[r2SCAN+D3(BJ)] tetragonal TaHf2YO8 (space group I-4m2): volume per atom = 13.4 Å3/atom
[r2SCAN-L] tetragonal ZnSr2O2Cl2 (space group I4/mmm): calculated direct band gap = 3.821 eV
[DFT (LDA)] triclinic PCl3 (space group P-1) (remark: doubtful): mh* (harmonic average over directions) = 1.687 m_0
[HSEsol] tetragonal Sr4GeSe5 (space group I4) (remark: doubtful): mh* (harmonic average over directions) = 1.289 m_0
[DFT-PBEsol] rhombohedral alite (Ca3SiO5), -2.4% (10-10) biaxial strain (remark: without LO-TO splitting): highest phonon wavenumber at q = 0 (without LO–TO splitting) = 977 cm-1
[DFT-PBEsol] tetragonal Ga2Rh3Nb (space group P4/mmm) (remark: without LO-TO splitting): highest phonon wavenumber at q = 0 (without LO–TO splitting) = 244 cm-1
[DFT-PBEsol] Hf3VP4 (space group P3m1): unit cell dimension a = 3.576 Å, lattice parameter c = 11.90 Å, mass density = 8.953 g/cm3, mean distance to the closest neighbouring atom = 2.496 Å
[DFT-HSE06] Ba2SiS4 (space group P21/m), on the lattice of Sr2SiS4: calculated direct band gap = 3.908 eV
[DFT-HSE06] Pd3Hg (space group I4/mmm): calculated energy band gap = 0.00 eV
[HISS] monoclinic PbSn5As6 (space group Cm): calculated direct band gap = 0.422 eV
[DFT-PBEsol] CsO4I (space group I41/amd) (remark: doubtful: two programs disagree under PBEsol): calculated energy band gap = 2.48 eV
[DFT-r2SCAN] orthorhombic TlKGeCl5Br (space group Imm2), fixed RbTlGeCl5Br cell: orientationally averaged electronic relative permittivity εr,∞ = 3.306, n_avg (long-wavelength limit, mean over directions) = 1.818
[DFT-PBEsol] tetragonal ZnCuAgSiSe4 (space group I-4), -0.5% (100) biaxial strain: lowest zone-center optical phonon frequency (negative if imaginary) = 43.50 cm-1
[DFT-PBEsol] rhombohedral AlMg3Ba2 (space group R-3m): unit cell dimension a = 6.335 Å, lattice parameter c = 15.63 Å, mass density = 3.436 g/cm3, mean distance to the closest neighbouring atom = 3.342 Å
[DFT-r2SCAN] trigonal Cd2Ca3 (space group P-3m1): volume per atom = 32.6 Å3/atom
[DFT-HSE06] tetragonal CuRuTi2 (space group P4/mmm) (remark: without LO-TO splitting): highest phonon wavenumber at q = 0 (without LO–TO splitting) = 308 cm-1